Computed values

r²SCAN+rVV10 predicts that an Al atom (in C2H6Al; bonded to 2 C, and to Cl of the surface) of reacted AlMe3 (split into C2H6AlCl (with Cl from the slab, with no bond to the surface) and CH3 (on Si)) on Cl-capped Si(111) with Cl bonded 1:1 to the top-layer Si atoms (coverage 0.87 × 10¹⁴ cm⁻²) (remark: other products may be lower) has an Al-C bond distance of 1.94 angstrom, an interatomic distance of the Al-Cl bond (adsorbate to substrate) of 2.12 angstrom and a vertical distance above the highest heavy atom of the adsorbate-free surface of 2.9 angstrom.
r²SCAN+rVV10 gives an Al atom (in CH3AlCl; bonded to C and Cl, and to 2 O of the surface) of the adsorbed product of the step O-H* + AlMe2Cl → O-AlMeCl* + CH4 on SiO2(101) (α-cristobalite, single SiOH: 4.9 nm⁻²) (coverage 0.61 × 10¹⁴ cm⁻²) (remark: the product may have lower forms) an Al-C bond distance of 1.94 angstrom, an Al-Cl bond distance of 2.15 angstrom, a minimum adsorbate–substrate bond length d(Al–O) of 1.73 angstrom, a d_max(Al–O) to the surface of 1.95 angstrom and a vertical distance above the highest heavy atom of the adsorbate-free surface of 0.9 angstrom.
r²SCAN+rVV10 predicts that an Al atom (in CH3AlCl; bonded to C and Cl, and to Ni and Si of the surface) of reacted AlMe2Cl (split into CH3AlCl (on Ni and Si) and CH3 (on Si)) on bare (010) surface of NiSi (space group Pnma, b < a and b < c) (coverage 0.89 × 10¹⁴ cm⁻²) (remark: the thin slab distorts; the surface is metastable, as it has a lower form; other products may be lower) has an Al-C bond distance of 1.94 angstrom, an Al-Cl bond distance of 2.21 angstrom, an interatomic distance of the Al-Ni bond (adsorbate to substrate) of 2.39 angstrom, an interatomic distance of the Al-Si bond (adsorbate to substrate) of 2.47 angstrom and a vertical distance above the highest heavy atom of the adsorbate-free surface of 2.0 angstrom.